Pr(HSeO3)(SeO3) in Pca21; r2SCAN+rVV10; electron mass within layers: 3.8 m_e; electron density of states mass: 3.8 m_e; effective density of conduction states at 300 K: 1.9e+20 per cm³; distance to the next conduction band: 0.00 eV; hole mass: 7.5 m_e; hole mass within layers: 5.3 m_e
TlPb2NpO8 in Cmmm; r2SCAN meta-GGA; states at the Fermi level per eV per atom of its element (Tl 6s): 0.11; states at the Fermi level per eV per atom of its element (Tl 6p): 0.045; states at the Fermi level per eV per atom of its element (Pb 6s): 0.25; states at the Fermi level per eV per atom of its element (Pb 6p): 0.011; states at the Fermi level per eV per atom of its element (Np 6d): 0.039; states at the Fermi level per eV per atom of its element (Np 5f): 0.43
KTlGa2Br8 in R-3; r2SCAN+rVV10 shifted to the HSE06 gap; refractive index at long wavelengths: 1.85; electronic permittivity: 3.41; refractive index at 589 nm: 1.89; birefringence at long wavelengths: 0.003; birefringence at 589 nm: 0.002; Abbe number: 28
RbYSiO4 in P21/m; r2SCAN meta-GGA; volume: 16 Å³ per atom